Calculated properties

compound & symmetry & system & functional & lowest optical phonon at the zone centre (negative if imaginary) [cm⁻¹] \\
\hline
RbBeP & P-6m2 & on the lattice of RbBeAs & PET-OMAD-S (machine-learned potential) & 104.3 \\
Sn₂SiC & P3m1 & +1% uniaxial strain along [0001] & hybrid DFT (HSE06) & 63.12 \\